Simulation summary

compound & space group & case & method & G [GPa] & Young modulus [GPa] \\
\hline
hexagonal HfCo₃B₂ & P6/mmm & - & PBEsol & 170 & 422 \\
KTmPb2 & P4/mmm & no spin & r2SCAN & 21.6 & 53.2 \\
orthorhombic ThBe₂B₆ & Immm & - & r2SCAN & 155 & 367 \\
Ca3AsN & Pnma & - & r2SCAN & 50 & 119 \\
orthorhombic Nd₃TaO₇ & Cmcm & - & r2SCAN & 82 & 207 \\
orthorhombic LuNiB₄ & Cmmm & - & r2SCAN & 155.7 & 375 \\
tetragonal BaSrZnN₂ & P4/mmm & - & r²SCAN+rVV10 & 30 & 78 \\
monoclinic lanthanum niobate & - & - & r2SCAN & 39 & 103 \\
monoclinic Cd(IO₃)₂ (cadmium iodate) & P2₁ & - & r2SCAN & 16.2 & 40.9 \\
hexagonal ScCuSn & P6₃mc & - & r2SCAN & 62 & 152 \\
TlTaO3 & Pm-3m & - & r2SCAN & 117 & 296 \\
tetragonal Na₂TiSi₄O₁₁ & I4 & - & r2SCAN & 47 & 109 \\